First-principles data

Calculations on Y<sub>5</sub>Mg<sub>4</sub>Pd (No. 123) with r²SCAN yield a Pd-site V<sub>zz</sub> of -4.10 ×10²¹ V/m², a quadrupole asymmetry parameter for palladium of 0.00, an absolute value of the nuclear quadrupole coupling constant of palladium of 65.4 MHz and a Pd NQR frequency ν<sub>NQR</sub> (highest line) of 19.6 MHz.

Calculations on Sr<sub>2</sub>Pd<sub>3</sub>Al<sub>9</sub> (No. 15) with r²SCAN yield an avg. Bader charge (Sr) of 1.19 e, an avg. Bader charge (Pd) of -3.10 e and an avg. Bader charge (Al) of 0.77 e.

With r2SCAN+rVV10, we obtain for CsReO<sub>2</sub>F<sub>4</sub> (No. 113) a Re–O nearest-neighbor distance of 1.70 Å, a Re–F nearest-neighbor distance of 1.87 Å and a Cs–F nearest-neighbor distance of 2.84 Å.

Calculations on CaLaMnRuO<sub>6</sub> (No. 7) with r2SCAN+U yield a magnetization of 0.19 T.

With r²SCAN, we obtain for BaPdPtGa<sub>3</sub> (No. 63) an unscreened Drude plasma energy of 2.89 eV, a smallest eigenvalue of the unscreened plasma frequency tensor of 2.36 eV, a lowest bulk plasmon energy of 10.68 eV, a solar energy absorption of an opaque layer of 44 %, a daylight transmission at 10 nm thickness of 24 % and a hyperbolic spectral bandwidth Δ(ħω) of 0.00 eV.

With r²SCAN, we obtain for K<sub>2</sub>Pb<sub>2</sub>O<sub>3</sub> (No. 199) a K/G of 1.59, a longitudinal acoustic velocity of 2.75 km s⁻¹, a transverse acoustic velocity of 1.61 km s⁻¹, a Debye velocity of 1.78 km s⁻¹, a Θ<sub>D</sub> of 191 K and a minimum phonon thermal conductivity of 0.43 W m-1 K-1.

Calculations on ZrO<sub>2</sub> (No. 12) with r²SCAN yield a mean atoms-in-molecules (AIM) basin volume for Zr of 10.7 Å³ and a mean atoms-in-molecules (AIM) basin volume for O of 16.5 Å³.

Calculations on U2Co2Sn (P4/mbm) with r²SCAN yield an avg. Bader charge (U) of 1.09 e, an avg. Bader charge (Co) of -0.85 e and an avg. Bader charge (Sn) of -0.48 e.

Calculations on RaCo<sub>2</sub>F<sub>6</sub> (No. 162) with r2SCAN+U yield a mean Co spin moment together with the spin it induces in its surroundings of 3 μB.

With r²SCAN, we obtain for LiCaP (No. 62) a convex hull distance ΔE<sub>hull</sub> of 0.0 meV per atom, a cohesive energy of the solid of 3.55 eV per atom and a volumetric mass density of 2.27 g/cm^3.

Calculations on C<sub>7</sub>H<sub>8</sub>N<sub>2</sub>O<sub>3</sub>S (No. 2) with r²SCAN yield a non-SOC r2SCAN band gap of 3.63 eV.

Calculations on AgIrTeO<sub>6</sub> (No. 163) with r²SCAN yield a 4d-projected electron count per Ag site in the occupied bands of 9.7, a band center ε_4d − E<sub>VBM</sub> of occupied Ag states of -1.95 eV, a 5d-projected electron count per Ir site in the occupied bands of 6.4, a band center ε_5d − E<sub>VBM</sub> of occupied Ir states of -4.19 eV, a 5s-projected electron count per Te site in the occupied bands of 0.8 and a band center ε_5s − E<sub>VBM</sub> of occupied Te states of -10.46 eV.

With r²SCAN, we obtain for Sc<sub>3</sub>Pd<sub>3</sub>In<sub>2</sub>Sn (No. 38) a second-order elastic constant C<sub>44</sub> of 51.3 GPa, a second-order elastic constant C<sub>55</sub> of 56.2 GPa and a second-order elastic constant C<sub>66</sub> of 54.9 GPa.

With r²SCAN, we obtain for Re<sub>3</sub>Tc (No. 194) a worst-axis resistivity scaling figure of merit ρ<sub>0</sub> × λ of 6.79 ×10⁻¹⁶ Ω m².

With r²SCAN, we obtain for Y2RuZn (P4/mmm) an Y-site V<sub>zz</sub> of 4.56 ×10²¹ V/m², a quadrupole asymmetry parameter for yttrium of 0.53, a Ru-site V<sub>zz</sub> of -3.88 ×10²¹ V/m², a quadrupole asymmetry parameter for ruthenium of 0.00, an absolute value of the nuclear quadrupole coupling constant of ruthenium of 43.2 MHz and a Ru NQR frequency ν<sub>NQR</sub> (highest line) of 13.0 MHz.

Calculations on LaCuZnAs<sub>2</sub> (No. 156) with r²SCAN yield a La-site V<sub>zz</sub> of 0.43 ×10²¹ V/m², a quadrupole asymmetry parameter for lanthanum of 0.00, an absolute value of the nuclear quadrupole coupling constant of lanthanum of 2.13 MHz, a La NQR frequency ν<sub>NQR</sub> (highest line) of 0.457 MHz, a Cu-site V<sub>zz</sub> of 2.29 ×10²¹ V/m² and a quadrupole asymmetry parameter for copper of 0.00.